monoclinic HfO$_{2}$, Si-S pair ($\mathrm{Si_{Hf}}$–$\mathrm{S_{O}}$), charge +1, spin 1/2, on the O site with 4 Hf at a mean 2.20 Å, about C1 symmetry, nucleus: Hf with 6 O at 1.99 to 2.22 Å and 1 S at 2.57 Å, 2.57 Å from the atom with the most spin / r2SCAN on HSE06 geometries (remark: this charge is never the stable one; the isotropic part lacks core polarization) / isotropic hyperfine coupling constant of ¹⁷⁷Hf: 5.75 MHz / ¹⁷⁷Hf dipolar HFC A$_{dip}$ (A∥ = A$_{iso}$ + 2A_dip): 4.40 MHz